Within r2SCAN, ScGa2 (P6/mmm, No. 191) is found to have a calculated E_gap of 0.0 eV.
Cs2Ba2(CO3)3 (I213, No. 199) was studied in HSE06, where its calculated E_gap equals 6.2 eV.
Within HSE06, Pb4SnTe5 (R-3m, No. 166) is found to have a calculated E_gap of 0.9 eV. Experimentally, Pb0.8Sn0.2Te (alloy, Fm-3m) has a band gap of 0.21 eV (300 K, p-type, electrolyte contact, near-surface region, capacitance-voltage extrapolation).
Pb2CdTeO6 (C2/c) was studied in HSE06, where its calculated E_gap equals 3.3 eV.
tetragonal Mg2TiO4 (start: r²SCAN) was studied in GW (G₀W₀@r2SCAN), where its calculated E_gap equals 6.1 eV.
Sn3WO6 (C2/c, No. 15) was studied in DD-RSH-CAM with spin-orbit coupling, where its calculated E_gap equals 3.4 eV.
Within r2SCANh, HgZn15Al16O16N16 (Cm) is found to have a calculated E_gap of 3.1 eV.
Cd4ZnTe5 (I-4, No. 82) was studied in HSE06, where its calculated E_gap equals 1.6 eV. In the lab, Cd0.8Zn0.2Te (alloy, F-43m) shows an optical gap of 1.57 eV (300 K, transmission cut-on energy, optical transmission).